compound	case	functional	remark	relative Gibbs energy of TS1 (Si-F formation, 25 °C, separated reactants taken as zero) [kJ/mol]
F⁻-induced Si–O bond scission in Si(OSiH$_{3}$)(CH$_{3}$)$_{2}$–OSiH$_{3}$ (low-k SiCOH cluster model) in aqueous solution	associative pathway, 3 additional explicit waters, etchant concentration 1 mol/L	PBE0-D3(BJ)/SMD//B3LYP-D4	this method missed its lab check; no saddle was found, so a constrained structure stands in for it; in ωB97M-V/SMD it lies below a neighboring minimum, so is no barrier from that side	69.0